Simulation summary

According to r²SCAN, a Ga atom (bonded to 4 O; 3.98 Å from the defect) at an O vacancy holding two H (charge +2; as one H on metal and a hydroxyl; the missing O was bonded to 1 In, 1 Ga and 1 Zn; nearest metals Zn at 1.9 Å, Ga at 2.1 Å, In at 2.9 Å, Ga at 3.3 Å and Ga at 3.3 Å) in amorphous In-Ga-Zn-O (In:Ga:Zn = 1:2:1) (remark: such values missed their lab check; a learned potential made the glass) has a ⁷¹Ga quadrupolar coupling constant C_Q of -11.5 MHz and an asymmetry parameter of the nuclear quadrupole interaction of 0.46.